Calculated properties

## Ga2Ti2Hf (P4/mbm), substitutional mercury impurity at the gallium site (HgGa), Hg doping level: 25%
r²SCAN results
lattice parameter along the a axis: 7.399 Å
length of lattice vector c: 3.243 Å
average of the 11 shortest interatomic distances from the doping site: 2.926 Å
volumetric strain based on volume per atom: 3.911 %

## AlCo2Ta2Sb (I-42d)
r²SCAN results
lattice parameter along the a axis: 5.818 Å
length of lattice vector c: 11.63 Å
calculated density: 10.61 g cm⁻³
mean NN distance: 2.482 Å
shortest nearest-neighbor distance: 2.463 Å

## NiRh5Ta2 (Pbam), substitutional platinum impurity at the nickel site (PtNi), 1 out of 4
r²SCAN results
lattice parameter along the a axis: 5.424 Å
b-axis length: 10.84 Å
length of lattice vector c: 3.865 Å
average of the 12 shortest interatomic distances from the doping site: 2.740 Å
volumetric strain based on volume per atom: 0.968 %

## Al7In6 (R-3m), substitutional mercury impurity at the indium site (HgIn) (16-fold site), 1 out of 24
r²SCAN results
lattice parameter along the a axis: 5.670 Å
length of lattice vector c: 29.29 Å
average of the 16 shortest interatomic distances from the doping site: 3.333 Å
volumetric strain based on volume per atom: 0.130 %

## Ba5Ga5Sn (P-6m2), Pb substituting for Sn, 1 in 4
r²SCAN results
lattice parameter along the a axis: 6.001 Å
length of lattice vector c: 11.01 Å
average of the 5 shortest interatomic distances from the doping site: 3.542 Å
volumetric strain based on volume per atom: 0.139 %

## Al9CoMo2 (P1)
r²SCAN results
lattice parameter along the a axis: 4.841 Å
b-axis length: 4.841 Å
length of lattice vector c: 9.078 Å

## BaTaRuAs2 (I-4m2), Sb substituting for As, 1 in 10
r²SCAN results
lattice parameter along the a axis: 3.990 Å
length of lattice vector c: 14.30 Å
average of the 4 shortest interatomic distances from the doping site: 2.710 Å
volumetric strain based on volume per atom: 1.697 %

## SnTi4C2P (P-6m2)
r²SCAN results
lattice parameter along the a axis: 3.178 Å
length of lattice vector c: 12.57 Å
calculated density: 5.515 g cm⁻³
mean NN distance: 2.295 Å
shortest nearest-neighbor distance: 2.135 Å